We ran r2SCAN on a Ga atom (bonded to 6 O; 3.92 Å from the defect) at interstitial H (charge +1; as a hydroxyl; nearest metals Ga at 2.3 Å, In at 2.6 Å, Ga at 2.6 Å, Zn at 2.7 Å and Ga at 2.9 Å) in a-InGaZnO4 (remark: not checked against measurements; a learned potential made the glass; without the cell's charged background, about 0.2 eV higher per unit of positive charge; with the core hole its sign may differ) and found that its Ga 1s binding energy shift without final-state effects, relative to the Ga average in the defect-free film is -0.43 eV and its change in the atom's initial-state Ga 1s binding energy on introducing the defect is 0.03 eV.